WC predicts that KAuCl2 (C2/m) has a calculated bandgap energy of 3.64 eV. HSE06 gives Hf5NbRu4 (P4/mmm) a calculated bandgap energy of 0.00 eV.